Formula & Method & Remark & 0 K thermochemical threshold energy [eV] \\
\hline
gas-phase ion-pair dissociation e⁻ + WO2Cl2 → WO2Cl⁺ + Cl⁻ + e⁻ & ωB97M-V//ωB97X-D3(BJ) & not checked against measurements & 10.55 \\